DFT results

We ran DFT (LDA) on single-layer In2Se3 (α-In2Se3 prototype) (at +1% biaxial strain, in a form that is polar, but stacked as AbBaC, on the polar form's lattice) (remark: not checked against measurements) and found that its energy relative to the polar phase is 9.02 meV per 5-atom cell.
We ran B2GP-PLYP-D3(BJ)//ωB97X-D3(BJ) on gaseous VMe2 (name: dimethylvanadium) (remark: not checked against measurements) and found that its adiabatic IE with rearrangement upon ionization is 6.42 eV, its EA_v is 0.33 eV, its adiabatic electron affinity is 0.50 eV and its VDE (anion) is 0.58 eV.
We ran HSE06 on r²SCAN geometries on an O atom (bonded to 1 In, 1 Ga and 2 Zn; 2.64 Å from the defect) at an O vacancy holding two H (charge 0; as two H on metals; the missing O was bonded to 2 In, 1 Ga and 1 Zn; nearest metals In at 2.0 Å, Ga at 2.3 Å, In at 2.5 Å, Zn at 2.5 Å and Zn at 3.4 Å) in InGaZnO4 in a low-density amorphous state at 4.75 g/cm³ (remark: such values missed their lab check; a learned potential made the glass) and found that its C_Q(¹⁷O) is -2.73 MHz.
When S substituting for Mo at the coincidence interface of tetragonal MoSi2(110) with N-terminated wurtzite AlN(000-1) (one solute atom per 0.71 nm², matched at 4:9 surface cells, rotated by 0.1°, AlN strained by -2.8% and -3.1%) is calculated with DFT-r2SCAN (remark: this method missed its lab check; an idealized interface, with no sites tried inside the AlN; the conductor would break within itself first; the fracture surfaces are metastable), the change in ideal work of separation per segregant atom, Rice-Wang thermodynamic model, segregant on the MoSi2 fracture surface (negative if embrittling) is -4.04 eV and the solute effect on work of separation, ΔW_sep per unit area, solute on the MoSi2 cleavage surface is -0.91 J/m2.
When the reaction TiCpNCl3* → TiCpNCl2* + Cl* on N/Ti-terminated TiN(100) is calculated with optB88-vdW//rev-vdW-DF2 (remark: this method puts whole depositions too far uphill), the reaction energy E_rxn, non-interacting separate adsorbates is -0.01 eV.
When an In atom (bonded to 5 O at 2.07 to 2.23 Å) in a-In–Ga–Zn–O with cation ratio In:Ga:Zn = 2:1:2 (defect-free, quenched sample 2) is calculated with DFT-r2SCAN (remark: such values missed their lab check, which had only other elements; a learned potential made the glass), the ¹¹⁵In nuclear quadrupole coupling constant (C_Q) is 264 MHz and the asymmetry parameter η of the electric field gradient tensor is 0.49.
We ran BEEF-vdW on rescaled rev-vdW-DF2 geometries on Mo_Si in TiSi2(111) (C54 phase, Si termination, depth 0.6 Å) (axes a < b < c) (remark: the same calculation in rev-vdW-DF2 missed its lab check on pure metals; the clean surface is partly reconstructed) and found that its substitution energy E_sub (Mo on the Si site, elemental solid reference states) is 2.16 eV and its ΔE_seg (this site minus the equivalent site at 4.4 Å depth) is 0.53 eV.
We ran HSE06-D3(BJ)//r²SCAN+rVV10 on the reaction CF3COOH → C2HO2F3(CH3)* (in which the surface's Si-C bond parts, with what it took from the surface in brackets) on methylated a-SiO2 slab modeling SiOCH, bearing 2.8 Si-CH3 groups and 1.4 OH groups per nm² (1.45 nm² cell) (remark: r2SCAN+rVV10 missed its lab check on barriers; one patch of a glass that a learned potential made; the slab may have a lower form) and found that its activation energy E_a referenced to the adsorbed state is 2.88 eV and its apparent barrier (transition state vs. separated reactants) is 2.08 eV.
When SiCl adlayer on the Rh(211) surface (1.07 nm² cell) is calculated with rev-vdW-DF2 (remark: the surface itself rearranges; at best metastable in rev-vdW-DF2; a forced packing, past saturation), the average formation energy ΔE_form per adsorbed species at 13.1 adsorbates/nm², with gaseous SiH4, HCl and H2 as references is -1.93 eV.
When a single Sb-for-Ni substitution in the outermost atomic layer of the Ni-terminated (100) facet of δ-Ni2Si (axes b < a < c) is calculated with BEEF-vdW on rescaled rev-vdW-DF2 geometries (remark: the same calculation in rev-vdW-DF2 missed its lab check on pure metals; the clean slab may be magnetic), the substitution energy of Sb for Ni (Sb referenced to gas-phase SbH3 minus 3/2 H2, Ni to ferromagnetic bulk Ni) is -1.76 eV.
We ran rev-vdW-DF2 on Hacac adsorbed on Si-terminated MnP-type RhSi(011) (axes b < a < c) (Hacac: acetylacetone (enol)) and found that its ΔE_ZPE,ads is 0.01 eV, its q_ads (Bader) is -1.29 e, its work function shift on adsorption at 1 adsorbate per 1.58 nm² is -0.01 eV and its highest-frequency harmonic mode of the adsorbate is 3567 1/cm.
We ran harmonic transition-state theory on r²SCAN+rVV10//rev-vdW-DF2 on cyclo[CH2CH2CH2CH2CH2]* -> cyclo[CH2CH2CH2CH2CH]* + H* on Si-terminated NbSi2(10-12) (remark: the same calculation in rev-vdW-DF2 missed its lab check on barriers) and found that its log10(k_f/s⁻¹) at 200 °C is 0.4, its log10(k_f/s⁻¹) at 300 °C is 2.3, its log10(k_f/s⁻¹) at 400 °C is 3.7, its log10 k_b (s⁻¹ per site, unit coverages) at 300 °C is -1.7 and its log10 of the fraction of gas-phase collisions with the surface that lead to reaction at 300 °C is -9.8.
When the reaction [C6H5N]H* + Hf(NMe2)4 → [C6H5N]Hf(NMe2)3* + HNMe2 (Hf(NMe2)4 = tetrakis(dimethylamido)hafnium) at a full inhibitor layer of aniline (bound by aniline + OH* → C6H6N* + H2O; 4.2 per nm²) on amorphous HfO2 with 6.7 OH per nm² (1.19 nm² cell) is calculated with r²SCAN+rVV10 (remark: an unconfirmed saddle; one patch of a glass that a learned potential made), the shorter reacting H-N distance at the transition state is 1.27 angstrom, the larger reactive H-N separation at the transition state is 1.36 angstrom, the shorter reacting Hf-N distance at the transition state is 2.22 angstrom and the larger reactive Hf-N separation at the transition state is 3.74 angstrom.
When a Pt self-interstitial in cubic PtAl2 (space group Fm-3m) is calculated with RPBE (remark: not checked against measurements), the effective defect formation energy in the stoichiometric compound at 300 °C is 0.57 eV.
When a surface Zr atom (bonded to 6 O, and to Cl of the adsorbate; 1.6 Å below the adsorbate-free surface's top heavy atom; one of 2 alike) beside reacted Si(nPr)Cl3 (split into C3H7Cl2Si (on O and Zr) and Cl (on Zr)) on hydroxylated monoclinic ZrO2(-111) surface (4.5 bridging OH/nm²) (coverage 0.75 per nm²) is calculated with HSE06 ΔSCF on r²SCAN+rVV10 geometries (remark: its lab check passed, but had no case like this; other products may be lower; less sure for a transition metal in a compound), the Zr 3d5/2 core-level shift with respect to the substrate line is 0.11 eV.
We ran HISS on F on N's site next to a vacancy of Ga in wurtzite GaN (space group P63mc) (net spin 2 μB at charge +1 and 1 μB at charge 0) (remark: the spin is unsure; such values missed their lab check) and found that its lattice relaxation energy in charge state +1, starting from the relaxed structure of charge state 0 is 0.71 eV, its S (q = +1, from the q = 0 geometry) is 17, its 1D effective phonon energy ħΩ, charge +1, +1/0 CCD is 37 meV, its lattice relaxation energy in charge state 0, starting from the relaxed structure of charge state +1 is 0.75 eV, its S (q = 0, from the q = +1 geometry) is 17 and its 1D effective phonon energy ħΩ, charge 0, +1/0 CCD is 40 meV.